Computed values

- amorphous SiO2 with 4.1 Si-CH3 per nm², reaction Hf(NEtMe)4 → Hf(NEtMe)3* + NEtMe* (opening one of the surface's Si-O bonds; Hf(NEtMe)4 = tetrakis(ethylmethylamido)hafnium), 1.45 nm² cell: HSE06-D3(BJ)//r²SCAN+rVV10 (remark: r2SCAN+rVV10 missed its lab check on barriers; a lower path may exist; may include the release of crowding strain; one patch of a glass that a learned potential made; the saddle covers only part of the step; the slab may have a lower form) activation barrier (from the adsorbed state) 1.79 eV, transition-state energy (relative to the separated reactants) 0.77 eV
- amorphous HfO2 surface with an OH density of 6.7 nm⁻², reaction O-H* + ZrCp(NMe2)3 → O-Zr(C5H5)(NMe2)2* + HNMe2 (ZrCp(NMe2)3 = (cyclopentadienyl)tris(dimethylamido)zirconium) at a full inhibitor layer of butanethiol (bound by BuSH + OH* → C4H9S* + H2O; 3.3 per nm²), 1.19 nm² cell: HSE06-D3(BJ)//r²SCAN+rVV10 (remark: not checked against measurements; a surface atom is drawn up, over an unknown barrier; from a constrained structure, not a true saddle; one patch of a glass that a learned potential made) transition-state energy (relative to the separated reactants) 0.85 eV, activation barrier (from the adsorbed state) 1.68 eV
- AlN(0001), with NH2 on three in four of the top Al atoms and NH3 on the rest, carrying the product of Ru(chd)(CO)3 → Ru(chd)(CO)2* + CO, reaction Ru(chd)(CO)2* + H2 → Ru(chd)(CO)2(H2) (which leaves the surface), 1.00 nm² cell: rev-vdW-DF2//r²SCAN+rVV10 (remark: not checked against measurements; the polar slab has an unscreened field; the surface rearranged as it relaxed) reaction energy (from the separated reactants to the separated products) -0.53 eV
- wurtzite CoO(0001) with 5.7 bridging OH per nm² (a model of native cobalt oxide), reaction C6H11O* + H* → C6H12O at a full inhibitor layer of 3-hexyne (bound by hexyne + H* → C6H11*; 2.8 per nm²), 1.40 nm² cell: transition-state theory on HSE06-D3(BJ)//r²SCAN+rVV10 (remark: r2SCAN+rVV10 missed its lab check on layers' densities and losses; the saddle may be that of another motion) log10 of the net rate per site in s⁻¹, ignoring competing reactions (150 °C) -11.0, log10 of the net rate per site in s⁻¹, ignoring competing reactions (250 °C) -5.3, log10 of the net rate per site in s⁻¹, ignoring competing reactions (350 °C) -1.9, log10 of the net rate per site in s⁻¹, ignoring competing reactions (450 °C) 0.4
- amorphous WO3 with 4.1 OH per nm² (a model of tungsten's native oxide), carrying the product of Mo(C6H6)2 → Mo(C6H6)* + C6H6, reaction Mo(C6H6)* + H2 → MoH(C6H6)* + H* (with that H on an atom that held the fragment), 1.46 nm² cell, gas at 10 Pa: transition-state theory on HSE06-D3(BJ)//r²SCAN+rVV10 (remark: not checked against measurements; a higher saddle may lie on the way; a lower path may exist; a spin crossing wasn't calculated; its electronic state is in doubt; one patch of a glass that a learned potential made; the precursor's own reaction is doubtful; with estimated vibrations) log10 of the rate constant of the reaction from the adsorbed state in s⁻¹ (250 °C) 3.3
- clean W(110), reaction [C5H14NSi]* + Si2Cl6 → Cl* + [C5H14NSi]Si(SiCl3)Cl2* at a full inhibitor layer of (dimethylamino)trimethylsilane (bound by SiMe3(NMe2) → SiC5H14N* + ½ H2; 2.0 per nm²), 1.48 nm² cell, gas at 10 Pa: transition-state theory on optB88-vdW//r²SCAN+rVV10 (remark: not checked against measurements; an unconfirmed saddle; the product can fall back, so it assumes a further step that takes 1 s; with estimated vibrations) log10 of the net rate per site in s⁻¹, ignoring competing reactions (250 °C) -12.5, log10 of the net rate per site in s⁻¹, ignoring competing reactions (400 °C) -13.0, log10 of the net rate per site in s⁻¹, ignoring competing reactions (550 °C) -13.2
- amorphous Ta2O5 with 4.7 OH per nm², carrying the product of O-H* + Mo(C6H6)2 → O-Mo(C6H6)(C6H6·H)*, reaction Mo(C6H6)(C6H6·H)* + H2 → MoH(C6H6)(C6H6·H)* + H* (with that H on an atom that held the fragment), 1.27 nm² cell: r²SCAN+rVV10 (remark: a product has no bond to the surface, and might desorb; one patch of a glass that a learned potential made; other bonds change too; the slab has a lower form) length of the new H-O bond in the product 1.00 Å, length of the new Mo-H bond in the product 1.73 Å
- clean Ru(0001), reaction Hf(MeCp)2Me2 → Hf(MeCp)Me2* + MeCp* (Hf(MeCp)2Me2 = dimethylbis(methylcyclopentadienyl)hafnium) at a full inhibitor layer of aniline (bound by aniline → C6H6N* + ½ H2; 1.9 per nm²), less one molecule per cell,, 1.57 nm² cell, gas at 10 Pa: transition-state theory on rev-vdW-DF2//r²SCAN+rVV10 (remark: not checked against measurements; from a constrained structure, not a true saddle; other bonds change too; the product can fall back, so it assumes a further step that takes 1 s; with estimated vibrations) log10 of the net rate per site in s⁻¹, ignoring competing reactions (150 °C) 2.1, log10 of the net rate per site in s⁻¹, ignoring competing reactions (250 °C) 1.9, log10 of the net rate per site in s⁻¹, ignoring competing reactions (350 °C) 1.4